bare m-ZrO2(-111) surface, W atom (bonded to 6 F, and to O of the surface) of intact adsorbed WF6, surface coverage 0.75 nm⁻² by HSE06 ΔSCF on r2SCAN+rVV10 geometries (remark: its lab check passed, but had no case like this; its calibration, in a metal, may not carry over; at best metastable, as a reacted form is lower; less sure, as electrons probably drifted into a level that the hole pulls down; functionals disagree widely; less sure for a transition metal in a compound) => core-level W 4f7/2 binding energy (from the vacuum level of the adsorbate-free surface, calibrated to one measured line) 43.38 eV
bare W(110), surface W atom (bonded to 10 W, and to Cl of the adsorbate; 0.1 Å above the adsorbate-free surface's top heavy atom; one of 4 alike) beside intact adsorbed TaCl5, coverage 0.88 per nm² by r2SCAN ΔSCF on r2SCAN+rVV10 geometries (remark: its lab check passed, but had no case like this; partly dissociated, with a bond stretched by over 18%; at best metastable, as a reacted form is lower) => core-level W 4f7/2 binding energy (from the Fermi level, calibrated to one measured line) 31.28 eV, core-level W 4f7/2 binding-energy shift (relative to the substrate's own line) -0.12 eV, initial-state part of the W 4f7/2 shift (relative to the substrate's own line) 0.03 eV, final-state (screening) part of the W 4f7/2 shift (relative to the substrate's own line) -0.15 eV
α-cristobalite SiO2(101) with 4.9 Q³ silanols/nm², W atom (in CH3Cl3W; bonded to C and 3 Cl, and to O of the surface) of the adsorbed product of the step O-WCl4* + AlMe3 → O-WMeCl3* + AlMe2Cl (earlier: WCl5 binds at O-H and loses Cl as HCl), surface coverage 0.61 nm⁻² by HSE06 ΔSCF on r2SCAN+rVV10 geometries (remark: its lab check passed, but had no case like this; its calibration, in a metal, may not carry over; the product may have lower forms; about the mean of a spin-split line; less sure for a transition metal in a compound) => core-level W 4f7/2 binding energy (from the vacuum level of the adsorbate-free surface, calibrated to one measured line) 40.82 eV
clean TiN(100) slab, W atom (in C5O5W; bonded to 5 C, and to Ti of the surface) of the adsorbed product of the step W(CO)6 → W(CO)5* + CO*, surface coverage 0.86 nm⁻² by r2SCAN ΔSCF on r2SCAN+rVV10 geometries (remark: its lab check passed, but had no case like this; the program warned about the relaxation's electronic state; its calibration, in a metal, may not carry over; the product may have lower forms; less sure for a transition metal in a compound) => core-level W 4f7/2 binding energy (from the Fermi level, calibrated to one measured line) 31.32 eV